Simulation summary

DD-PBE0 on HSE06 geometries run on diamond cubic elemental silicon in Fd-3m, Tc in an interstitial position, charge 0, spin 1/2, about D2d symmetry, nucleus: Si with 4 Si at 2.36 Å, 5.93 Å from the atom with the most spin, mean of 8 alike (remark: sensitive to the k-mesh; the isotropic part lacks core polarization) finished: isotropic ²⁹Si hyperfine coupling a = -8.82 MHz, axial ²⁹Si hyperfine coupling b (A∥ = a + 2b) = -0.57 MHz